Ca2Al3SnGe4 (space group Cm) by DFT (PBEsol) → formation energy -0.34 eV/atom
ordered Mg0.5Zn0.5O (space group P-6m2), +0.8% uniaxial deformation along [1-100] by DFT (PBEsol) → volume 11.2 Å³/atom
LiNbO2 (space group P63/mmc), -1% uniaxial strain along [11-20] by r2SCAN+D3(BJ)-ATM → static dielectric constant 14.2
SrYAuSeTe2 (space group Cmcm) by WC (remark: doubtful: it includes the strain energy of another functional's geometry) → formation energy -1.28 eV/atom
MgZnHfO4 (space group Cm) by PBEsol+U → volume 12.6 Å³/atom
Ra2MgCaSe4 (space group P2/m) by DFT (PBEsol) → formation energy -1.68 eV/atom
Ga4BP5 (space group I-4m2) by PET-OMat-S+D3(BJ) (machine-learned potential) → shear modulus (Hill average) 58.73 GPa, Young's modulus (Hill average) 146.0 GPa, elastic constant C11 181.2 GPa, elastic constant C12 35.26 GPa, elastic constant C13 63.54 GPa, elastic constant C33 164.3 GPa
Y3Ru2Ga (space group P4/mmm) by PET-OMat-S (machine-learned potential) → shear modulus (Hill average) 36.78 GPa, Young's modulus (Hill average) 96.77 GPa, elastic constant C11 151.0 GPa, elastic constant C12 65.43 GPa, elastic constant C13 59.07 GPa, elastic constant C33 123.1 GPa